* amorphous In-Zn oxide (In:Zn = 1:5), O atom (bonded to 3 In and 1 Zn at 2.06 to 2.22 Å), defect-free, quenched sample 4: LAK on r2SCAN geometries (remark: such values missed their lab check; a learned potential made the glass; the sign means little, as η is near 1) ¹⁷O quadrupole coupling C_Q (eQV_zz/h) 2.52 MHz
* amorphous In-Ga-Zn oxide (In:Ga:Zn = 2:1:2), O atom (bonded to 3 In and 1 Zn at 2.01 to 2.28 Å), defect-free, quenched sample 6: r2SCAN with semicore states (remark: such values missed their lab check; a learned potential made the glass) ¹⁷O quadrupole coupling C_Q (eQV_zz/h) 2.53 MHz
* In2O3 in the amorphous phase, O atom (bonded to 4 In; 3.27 Å from the defect) at interstitial H (charge -1; as a hydroxyl; nearest metals In at 2.6 Å, In at 2.7 Å, In at 2.7 Å, In at 2.9 Å and In at 3.5 Å): LAK on r2SCAN geometries (remark: such values missed their lab check; a learned potential made the glass; it may ionize in a larger cell; metals trap two of the electrons, and in HSE06 such forms are almost never as stable as charge +1; includes a lasting rearrangement of the glass) ¹⁷O quadrupole coupling C_Q (eQV_zz/h) -1.56 MHz
* a-InGaO (In:Ga = 1:2), O atom (bonded to 2 In and 1 Ga at 1.77 to 2.11 Å), defect-free quenched configuration #7: LAK on r2SCAN geometries (remark: such values missed their lab check; a learned potential made the glass; the sign means little, as η is near 1) ¹⁷O quadrupole coupling C_Q (eQV_zz/h) -4.01 MHz
* a-InZnO (In:Zn = 5:1), O atom (bonded to 3 In and 1 Zn; 2.91 Å from the defect) at interstitial H (charge +1; as a hydroxyl; nearest metals Zn at 2.4 Å, In at 2.6 Å, Zn at 2.7 Å, In at 2.7 Å and In at 2.8 Å): HSE06 on r2SCAN geometries (remark: such values missed their lab check; a learned potential made the glass) ¹⁷O quadrupole coupling C_Q (eQV_zz/h) 1.77 MHz
* Ga2O3 in the amorphous phase, O atom (bonded to 3 Ga; 2.74 Å from the defect) at an O vacancy (charge 0; the missing O was bonded to 3 Ga; nearest metals Ga at 1.4 Å, Ga at 1.5 Å, Ga at 2.8 Å, Ga at 3.2 Å and Ga at 3.3 Å): HSE06 on r2SCAN geometries (remark: such values missed their lab check; a learned potential made the glass) ¹⁷O quadrupole coupling C_Q (eQV_zz/h) 6.26 MHz
* a-GaZnO (Ga:Zn = 1:1), O atom (bonded to 1 Ga and 3 Zn at 1.85 to 2.04 Å), defect-free quenched configuration #6: r2SCAN with semicore states (remark: such values missed their lab check; a learned potential made the glass) ¹⁷O quadrupole coupling C_Q (eQV_zz/h) -1.85 MHz
* a-GaZnO (Ga:Zn = 1:2), O atom (bonded to 1 Ga and 2 Zn at 1.81 to 1.95 Å), defect-free quenched configuration #3: r2SCAN with semicore states (remark: such values missed their lab check; a learned potential made the glass) ¹⁷O quadrupole coupling C_Q (eQV_zz/h) 5.44 MHz
* amorphous Ga-Zn oxide (Ga:Zn = 5:1), O atom (bonded to 2 Ga and 1 Zn at 1.81 to 2.01 Å), defect-free, quenched sample 5: LAK on r2SCAN geometries (remark: such values missed their lab check; a learned potential made the glass) ¹⁷O quadrupole coupling C_Q (eQV_zz/h) 4.84 MHz
* amorphous In-Ga oxide (In:Ga = 3:1), O atom (bonded to 3 In; 3.42 Å from the defect) at an O vacancy (charge 0; the missing O was bonded to 2 In and 1 Ga; nearest metals In at 1.6 Å, Ga at 1.6 Å, In at 2.3 Å, In at 3.2 Å and Ga at 3.5 Å): r2SCAN (remark: such values missed their lab check; a learned potential made the glass) ¹⁷O quadrupole coupling C_Q (eQV_zz/h) 6.16 MHz, η_Q 0.14
* amorphous InGaZnO_x (In/Ga/Zn molar ratio 3/1/1), O atom (bonded to 3 In and 1 Ga; 3.08 Å from the defect) at interstitial H (charge -1; as a hydroxyl; nearest metals Zn at 2.3 Å, In at 2.5 Å, Zn at 2.5 Å, In at 2.7 Å and In at 3.0 Å): r2SCAN (remark: such values missed their lab check; a learned potential made the glass; metals trap two of the electrons, and in HSE06 such forms are almost never as stable as charge +1) ¹⁷O quadrupole coupling C_Q (eQV_zz/h) -1.60 MHz, η_Q 0.26
* amorphous InGaZnO_x (In/Ga/Zn molar ratio 10/1/1), O atom (neighbours In at 2.12 Å (which has 5 O), In at 2.13 Å (6 O), In at 2.22 Å (4 O), In at 2.52 Å (6 O); 3.56 Å from the defect) at an O vacancy holding one H (charge -1; as H on metal; the missing O was bonded to 3 In; nearest metals In at 1.8 Å, In at 2.2 Å, In at 2.2 Å, In at 2.9 Å and In at 3.6 Å): r2SCAN (remark: such values missed their lab check; a learned potential made the glass; it may ionize in a larger cell; metals trap two of the electrons, and in HSE06 such forms are almost never as stable as charge +1) ¹⁷O quadrupole coupling C_Q (eQV_zz/h) 1.86 MHz, η_Q 0.52
* amorphous InGaZnO_x (In/Ga/Zn molar ratio 2/3/1), O atom (bonded to 1 In and 2 Ga; 3.02 Å from the defect) at an O vacancy holding two H (charge +2; as one H on metal and a hydroxyl; the missing O was bonded to 1 In and 2 Ga; nearest metals Ga at 1.8 Å, In at 2.2 Å, Ga at 2.5 Å, Ga at 3.4 Å and Ga at 3.8 Å): r2SCAN (remark: such values missed their lab check; a learned potential made the glass) ¹⁷O quadrupole coupling C_Q (eQV_zz/h) 5.96 MHz, η_Q 0.53
* a-InGaO (In:Ga = 2:1), O atom (neighbours Ga at 1.81 Å (which has 4 O), In at 2.05 Å (6 O), In at 2.08 Å (6 O); 3.52 Å from the defect) at an O vacancy (charge +2; the missing O was bonded to 2 In and 1 Ga; nearest metals Ga at 1.9 Å, In at 2.5 Å, In at 2.8 Å, In at 3.2 Å and In at 3.6 Å): r2SCAN (remark: such values missed their lab check; a learned potential made the glass; includes a lasting rearrangement of the glass) ¹⁷O quadrupole coupling C_Q (eQV_zz/h) 4.60 MHz, η_Q 0.15
* amorphous In-Zn oxide (In:Zn = 2:1), O atom (bonded to 3 In and 1 Zn at 2.07 to 2.20 Å), defect-free, quenched sample 8: LAK on r2SCAN geometries (remark: such values missed their lab check; a learned potential made the glass) ¹⁷O quadrupole coupling C_Q (eQV_zz/h) 3.06 MHz
* a-InGaO (In:Ga = 1:5), O atom (bonded to 1 In and 2 Ga; 3.81 Å from the defect) at interstitial H (charge -1; as H on metal; nearest metals Ga at 1.5 Å, Ga at 2.2 Å, Ga at 2.6 Å, Ga at 3.2 Å and Ga at 3.3 Å): r2SCAN (remark: such values missed their lab check; a learned potential made the glass; usually not the lowest form at this charge) ¹⁷O quadrupole coupling C_Q (eQV_zz/h) 3.97 MHz, η_Q 0.64